compound & symmetry & system & functional & remark & result \\
\hline
one Hf atom on free-standing monolayer 1H-WSe2 with O in place of one Se of the upper face & - & at the transition state for passing through & r2SCAN+rVV10 & the spin state depends on the k-mesh; the top is a crossing of two electronic states; the highest hop lies on one face, not in the crossing & Hirshfeld spin moment of Hf 1.45 Bohr magnetons; total magnetization 2 Bohr magnetons \\
surface reaction CCHCHCCHC* → CHCCHCHC* + C* on tetragonal MoSi2(110) with a mixed molybdenum/silicon termination & - & - & RPBE//rev-vdW-DF2 & not checked against measurements & energy of reaction with all species adsorbed separately 0.35 eV \\
ordered ZnSe0.25S0.75 & P-43m & point defect Mo_i, alloy with ordered site occupancies & r2SCAN meta-GGA & - & shortest Mo–S separation, defect charge +3 2.61 angstrom; shortest Mo–S separation, defect charge +2 2.65 angstrom; shortest Mo–Zn separation, defect charge +1 2.61 angstrom; shortest Mo–Zn separation, defect charge 0 2.56 angstrom; shortest Mo–S separation, defect charge -1 2.45 angstrom \\
single In adatom on Si(100)-(2×1), with one OH and one H on each dimer, and every OH on the same side of the row & - & - & r2SCAN+rVV10 & may depend on the cell and k-mesh & nearest O neighbor distance at the minimum-energy binding site 2.55 angstrom; elevation above the unadsorbed surface's outermost atom at the energetically lowest site -0.57 angstrom; magnitude of the Hirshfeld atomic spin population N↑ − N↓ of the adatom at the minimum-energy site 0.00 Bohr magnetons \\
PH3 adsorbed on fluorinated α-Al2O3(1-102), with 8.2 terminal F and 8.2 bridging F per nm² & - & coverage 0.82 per nm², intact & r2SCAN+rVV10 & the surface is metastable, as it has a lower form; a bond of the surface opens & shortest bond from adsorbate P to surface Al 2.46 angstrom; largest change in P-H bond length on adsorption -0.021 angstrom \\
vacuum-separated ZrO2 (101) slab containing 5 cation planes and constructed from the non-centrosymmetric orthorhombic structure (space group Pca2_1) & - & bulk polarization along c, pristine surfaces & r2SCAN+rVV10 & not checked against measurements; includes the effect of the field from its faces' net charge; it may have no barrier to the lower form; only metastable & surface excess stress per side of the slab, parallel to the 5.06 Å cell axis (negative if compressive) -1.55 N/m; surface excess stress per side of the slab, at right angles to the 5.06 Å cell axis (negative if compressive) 3.54 N/m; excess shear stress abs(σ12) per slab surface (axis 1 along the 5.06 Å lattice vector) 0.11 N/m \\
ZB gallium(III) arsenide & - & Si_As–Ga_As complex, charge 0, spin 1/2, about C1 symmetry, nucleus: Ga with 1 Ga at 2.39 Å and 3 As at 2.43 to 2.49 Å, 2.39 Å from the atom with the most spin & DD-PBE0 on HSE06 geometries & sensitive to the k-mesh & net unpaired spin inside the atomic Voronoi polyhedron 0.001 electrons \\
clean TiN(100) & - & Mg atom (bonded to 6 C, and to N of the surface) of intact adsorbed MgCp2, adsorbate coverage of 0.86 per nm² & PBEsol ΔSCF on r2SCAN+rVV10 geometries & its lab check passed, but had no case like this; partly dissociated, with a bond stretched by over 18%; its calibration, in a metal, may not carry over & Mg 2p3/2 core-level binding energy relative to EF (calibrated against one experimental peak) 51.26 eV \\
rutile SnO2(110) bearing terminal and bridging OH at 4.7 and 4.7 nm⁻² respectively & - & N atom (in C4H12N2Sn; bonded to 2 C and Sn; accepting an H bond from O) of the adsorbed product of the step O-H* + O-Sn(NMe2)3* → (O)2Sn(NMe2)2* + HNMe2 (earlier: Sn(NMe2)4 binds at O-H and loses NMe2 as HNMe2), adsorbate coverage of 0.78 per nm² & r2SCAN on r2SCAN+rVV10 geometries & the product may have lower forms & Bader charge on N in the ground state -1.20 e; q_Bader(N) with the core hole (hole charge included) -1.17 e; Bader electron gain ΔN of the adsorbate in response to core ionization (overestimates the transferred charge) 0.27 \\
otherwise hydrogen-terminated Si(001)-2×1 surface & - & reaction Ga(CH3)2* + H* → GaCH3* + CH4(g) (elimination from an adsorbed fragment; the group's CH3 leaves with the other site's H) at the two atoms of one dimer (Ge-Ga(CH3)2 and Ge-H), in-plane supercell area of 2.36 nm² & r2SCAN+rVV10 & not checked against measurements & activation energy 1.68 eV; reverse barrier from the adsorbed products 1.27 eV \\
the aqueous conversion of [Cu(CN)2(H2O)2]⁻ (seesaw, singlet, ligand bound by 2 C) to [Cu(CN)2]⁻ (linear, singlet, ligand bound by 2 C) & - & balanced by liquid water; ligand, in any protonation state: cyanide & ωB97M-V/SMD//B3LYP-D4 with 12 explicit outer waters and a learned potential's vibrations & not checked against measurements; unsure by about 10 kJ/mol & standard Gibbs energy change (ΔG°, 25 °C) 18.0 kJ mol⁻¹ \\
oxygen vacancy in amorphous Ga–Sn–O (Ga:Sn = 1:1) & - & site mean, EF set to the CBM, μ = ½E(O2) & HISS & a learned potential made the glass; not checked against measurements; some of its traps are shallow in r2SCAN, and may ionise in a larger cell; at some sites another trap is over 1 eV lower & formation energy at charge 0 3.56 eV \\
amorphous indium gallium oxide with an atomic In:Ga ratio of 2:1 & - & O atom (bonded to 3 In and 1 Ga; 2.65 Å from the defect) at an O vacancy holding one H (charge +1; as H on metal; the missing O was bonded to 3 In and 1 Ga; nearest metals In at 2.2 Å, In at 2.2 Å, In at 2.2 Å, Ga at 2.3 Å and Ga at 4.0 Å) & r2SCAN meta-GGA & not checked against measurements; a learned potential made the glass; without the cell's charged background, about 0.2 eV higher per unit of positive charge; with the core hole its sign may differ & initial-state chemical shift of the O 1s binding energy from its mean in the defect-free film 0.47 eV; initial-state O 1s core-level shift (CLS) from the same atom's binding energy in the pristine structure 0.20 eV \\
4H-SiC & P63mc & Ga on Si's site next to Mg on Si's site, in its lowest form at each charge & HSE06 hybrid DFT & the spin is unsure; the pair may not be bound; its two charges lie on unlike sites or axes; not checked against measurements & thermodynamic transition level ε(-1/-2) relative to the valence band maximum at a hydrostatic volumetric strain of -1.5% 1.190 eV; thermodynamic transition level ε(-1/-2) relative to the valence band maximum at a hydrostatic volumetric strain of +1.5% 1.166 eV; defect level E(-1/-2) − Ev, (001) biaxial strain of -2% 1.316 eV; defect level E(-1/-2) − Ev, (001) biaxial strain of +2% 0.962 eV; (-1/-2) charge transition level above the VBM at -1% strain under uniaxial stress along [100], most favorable defect orientation 1.159 eV; (-1/-2) charge transition level above the VBM at +1% strain under uniaxial stress along [100], most favorable defect orientation 1.120 eV \\
reaction Ni(CH2CHCH2)(Cp)* → Ni(CH2CHCH)(Cp)* + H* on Ni/Si-terminated NiSi(111) precovered with 7.8 Ni per nm² & - & in-plane cell area 1.16 nm² & optB88-vdW//rev-vdW-DF2 & the same calculation in rev-vdW-DF2 missed its lab check on clean surfaces' barriers; the barrier may be far too high, as the path may not begin at the reactant's lowest pose & Ea,app (from the gas-phase reactant) -2.63 eV \\
bond-breaking step CH3OH* → CH3O* + hydrogen adatom on molybdenum (321) with a preadsorbed C6H6 density of 1.2 nm⁻² & - & in-plane cell area 1.67 nm² & optB88-vdW//rev-vdW-DF2 & not checked against measurements & energy of reaction with all species adsorbed separately -1.85 eV \\
MFM capacitor at 0 V (ferroelectric: tetragonal P4mm BaTiO3 (001), both electrodes: Pt (001)) & - & TiO2-terminated film, 17 cation planes, fcc Pt electrodes clamped to the film lattice, abrupt monodomain model, top interface with a full layer of Nb on the outermost cation sites, polarization pointing into the top interface & r2SCAN+rVV10 & not checked against measurements & electric field across the film thickness (negative when opposing the polarisation) 0.9 MV/cm \\
clean Co(0001) surface & - & intact adsorbed TiCl4, adsorbate coverage of 1.19 per nm² & r2SCAN on r2SCAN+rVV10 geometries & - & surface work function in the presence of the adsorbate 4.89 eV \\
bixbyite yttrium(III) oxide & - & Hf_Y–Ca_Y complex, charge +1, spin 1/2, on the Y site with 6 O at a mean 2.28 Å and the Y site with 6 O at a mean 2.28 Å, about C1 symmetry, nucleus: O with 3 Y at 2.24 to 2.29 Å and 1 Ca at 2.35 Å, 2.95 Å from the atom with the most spin & HSE06 hybrid DFT & - & isotropic ¹⁷O hyperfine constant A_iso -2.90 MHz; ¹⁷O anisotropic hfi parameter (A∥ − a)/2 -4.59 MHz; ¹⁷O quadrupole coupling constant 0.82 MHz; asymmetry parameter η 0.79; net unpaired spin inside the atomic Voronoi polyhedron 0.025 electrons; atomic s spin population ρs (PAW sphere) 0.001 electrons \\
amorphous In-Ga-Zn-O (In:Ga:Zn = 2:1:1) & - & O atom (neighbours Ga at 1.86 Å (which has 4 O), Ga at 1.98 Å (5 O), In at 2.19 Å (6 O)), sample 6, generated by quenching, no defect introduced, smeared by 1 eV, energy axis anchored to the peak position measured for ZnO & r2SCAN with a full core hole & such values missed their lab check; a learned potential made the glass & O K-edge absorption onset at a cross section of 0.25 Mb 532.25 eV; centroid energy of the O K-edge absorption spectrum between 528 and 548 eV 538.51 eV; location of the 1st of 3 maxima in the O K-edge absorption cross-section 533.8 eV; O K-edge photoabsorption peak location (no. 2 of 3) 539.9 eV; energy of the 3rd of 3 absorption maxima at the oxygen K edge 546.6 eV \\
WCl5 adsorbed on bare θ-TaN(0001), ending in Ta & - & coverage 1.12 per nm², reacted: split into WCl2 (on Ta) and 3 × Cl (on Ta), 3 W-Cl bonds opened & r2SCAN+rVV10 & this method missed its lab check; the surface is metastable, as it has a lower form; other products may be lower & E_ads for reactive adsorption from the gas phase (negative if exothermic) -9.87 eV \\
homogeneous gas reaction in which WO2Cl2 and BBr3 swap ligands to yield WO2BrCl and BBr2Cl & - & - & PBE0-D3(BJ)//ωB97X-D3(BJ) & not checked against measurements & enthalpy of the singlet transition state for step 2 of 2 relative to the separated reactants at 298 K 16.9 kJ mol⁻¹ \\
organosilicate glass (SiCOH) with 25% of the bridging O atoms replaced by CH2 (Si32C16O48H32 supercell) & - & one NH3 molecule, at one cell's bottleneck, in a ring of 10 Si, 3 C and 7 O atoms, centred 2.07 Å from the nearest atom of the undisturbed glass, closest contact H to O 1.94 Å & rev-vdW-DF2 on r2SCAN+rVV10 geometries & not checked against measurements; the glass is a bond-switching model & gas permeation barrier, taken as the maximum insertion energy along the easiest path through the glass with respect to the free gas 0.45 eV; migration energy Em (deepest site to the peak of the lowest-barrier path across the glass) 0.91 eV \\
single molybdenum adatom at an A-type step, with its square microfacet, on Ag(111) & - & - & transition-state theory on RPBE with r2SCAN+rVV10's prefactor & the same calculation in r2SCAN+rVV10 missed its lab check on barriers; the adatom is metastable, as it's lower once it enters or rearranges the surface & hop-over (roll-over) step-descent rate per path at 25 °C 180000 s⁻¹; hop-over (roll-over) step-descent rate per path at 100 °C 4.4e+06 s⁻¹; hop-over (roll-over) step-descent rate per path at 250 °C 1.7e+08 s⁻¹; hop-over (roll-over) step-descent rate per path at 400 °C 1.2e+09 s⁻¹ \\
Si substituting for Hf at the (101) twin boundary in monoclinic HfO2 & - & in charge state 0, with 0.82 nm² of boundary area per solute atom & r2SCAN meta-GGA & not checked against measurements & Rice-Wang change in work of separation per solute atom, solute at its most stable site on either fracture surface (negative if embrittling) -1.01 eV; solute-induced change in work of separation, with the solute at its most stable site on either fracture surface -0.20 J m-2; ΔE_seg,surf vs substitutional site in bulk HfO2, most stable site on either fracture surface, negative if bound -2.16 eV \\
H interstitial in amorphous In-W-O (In:W = 14:1) & - & 156-atom cell, configuration 2 & HSE06 (relaxed in HSE06) & a learned potential made the glass; the activation energy is too high, to judge by measurements on In-Ga-Zn oxides & long-range migration barrier from the lowest-energy site, charge state +1 1.06 eV \\
P replacing Si near the interface of Si2N2O on Si(001) & - & at a depth of 3.5 Å in the Si from interface 1 & TASK & one site in one model; one charge is only metastable; includes a wider rearrangement of the stack; an unsure charge correction; the same calculation in HSE06 missed its lab check & E(+1/0) − EV, with EV of Si 1.19 eV \\
vitreous GeSe & - & reaction Ge-Ge + H2 → Ge-H + H-Ge of one molecule with one Ge-Ge bond, at one 2.7 Å Ge–Ge bond selected for a low-lying TS, attacked centre linked to 3 Se and 1 Ge, leaving centre to 2 Se and 2 Ge with its back bonds at 101°, 113° and 127° to that bond & rev-vdW-DF2 on r2SCAN+rVV10 geometries & barely checked against measurements; a learned potential made the glass; other bonds change too; probably about 0.2 eV too low, to judge by coupled cluster on molecules & ETS (vs. free gas + empty glass) 0.76 eV; activation energy Ea from the lowest-energy pre-reaction state at the bond 0.31 eV \\
(001) SnF4 & - & reaction Sn* + 4 F* + 2 HCOOH(g) → Sn vacancy + SnF2(HCOO)2(g) + 2 HF(g) at a top Sn atom (originally bonded to 6 F), surface area of 1.65 nm² per cell & r2SCAN+rVV10 & this method missed its lab check on which materials etch & overall reaction energy, normalized per atom removed 3.98 eV \\
protonolysis reaction PtF6(g) + CH3SH(g) → Pt(CH3S)F5(g) + HF(g) & - & - & ωB97X-D3(BJ) & - & relative entropy of the step-2-of-2 transition state with respect to the separated reactants at 298 K and 1 bar, triplet pathway -123.9 J/(mol K); ΔZPE‡ of step 2 of 2, triplet, vs. separated reactants 0.0 kJ mol⁻¹ \\
amorphous In-Ga-Zn-O (In:Ga:Zn = 1:3:6) & - & O atom (bonded to 1 Ga and 3 Zn; 2.79 Å from the defect) at interstitial H (charge -1; as H on metal; nearest metals Zn at 1.6 Å, Zn at 1.8 Å, Zn at 2.6 Å, Ga at 2.9 Å and Ga at 3.4 Å) & r2SCAN meta-GGA & such values missed their lab check; a learned potential made the glass; usually not the lowest form at this charge; includes a lasting rearrangement of the glass & C_Q (e²qQ/h) of ¹⁷O 3.81 MHz; electric field gradient asymmetry parameter 0.26 \\
CuAl2 (copper dialuminide) & I4/mcm & Mn_Cu + C_i defect complex, θ structure, 96-site cell, d = 5.69 Å, no host atom neighbouring both, C with 4 Al neighbours & RPBE on rescaled r2SCAN geometries & not checked against measurements; the functionals find different magnetic states; may not be converged with the k-mesh & binding energy (positive for attraction) -0.015 eV \\